Computed values

crystal	space group	functional	cell volume per atom [Å3/atom]
AgCu2I2Br2	Cmm2	PET-OMat-S (machine-learned potential)	30.5
Rb3CrH6	#225	DFT (r2SCAN)	17.2
cobalt monosilicide	#166	PET-OMat-S (machine-learned potential)	10.8
Y2Hf4C3N3	P2/m	DFT (r2SCAN)	13.0
GaB5N6	#189	r²SCAN+rVV10	9.5
Y4Au4SiGe3	#8	DFT-PBEsol	20.1
BeZn3S4	I-42m	hybrid DFT (HSE06)	18.4
Ba4Cu2Au	#12	PET-OMat-S (machine-learned potential)	39.7
Ca8Zn3CdSi4	Pm-3m	DFT-PBEsol	23.0
Cd4FeOSe4	I-4	CHGNet 0.3.0 (machine-learned potential)	25.4
Pt5Se7Te3	#8	rVV10	23.1
SrCaZn2O4	Pmn21	rigid-ion Morse (force field)	13.0